{"compound": "L10 FeNi", "space_group": "P4/mmm, No. 123", "system": "(1 0 1) surface plane, thickness t = 4.1 Å", "method": "PBE", "surface energy [J/m2]": 2.1}
{"compound": "wurtzite aluminium nitride", "system": "(10-10) surface plane, thickness t = 5.4 Å", "method": "PBE", "surface energy [J/m2]": 2.0}
{"compound": "SnSiC2", "space_group": "P3m1, No. 156", "system": "(11-20) surface plane, thickness t = 8.4 Å", "method": "PBE", "surface energy [J/m2]": 1.6}
{"compound": "niobium tantalum carbide NbTaC", "space_group": "P3m1, No. 156", "system": "(11-20) surface plane, thickness t = 7.8 Å", "method": "PET-OMat-S (machine-learned potential)", "surface energy [J/m2]": 3.1}
{"compound": "Zn4S3Se", "space_group": "Cm, No. 8", "system": "(0 1 0) surface plane, thickness t = 9.8 Å", "method": "MACE-MPA-0 (machine-learned potential)", "surface energy [J/m2]": 0.4}
{"compound": "AlIn2NP2", "space_group": "P3m1, No. 156", "system": "(11-20) surface plane, thickness t = 3.8 Å", "method": "PET-OMat-S (machine-learned potential)", "surface energy [J/m2]": 0.5}
{"compound": "MnP-type nickel monosilicide", "space_group": "Pnma, No. 62", "system": "(1 0 0) surface plane, thickness t = 7.7 Å", "method": "PBE", "remark": "doubtful: it includes the strain energy of another functional's geometry", "surface energy [J/m2]": 2.1}
{"compound": "titanium molybdenum carbide TiMoC", "space_group": "I-4m2, No. 119", "system": "(1 0 0) surface plane, thickness t = 4.2 Å", "method": "SevenNet-0 (machine-learned potential)", "surface energy [J/m2]": 2.1}
{"compound": "Ti2SiGe", "space_group": "C2/m, No. 12", "system": "(1 0 0) surface plane, thickness t = 4.4 Å", "method": "PET-MAD-S 1.6 (machine-learned potential)", "surface energy [J/m2]": 1.1}
{"compound": "rutile germanium oxide", "system": "(1 0 0) surface plane, thickness t = 11.1 Å", "method": "r2SCAN", "surface energy [J/m2]": 1.2}
{"compound": "RuCoAl intermetallic", "space_group": "Cmcm, No. 63", "system": "(0 0 1) surface plane, thickness t = 6.4 Å", "method": "PBEsol", "surface energy [J/m2]": 2.1}
{"compound": "hexagonal SnTi3", "system": "(0001) surface plane, thickness t = 9.4 Å", "method": "SevenNet-l3i5 (machine-learned potential)", "surface energy [J/m2]": 1.1}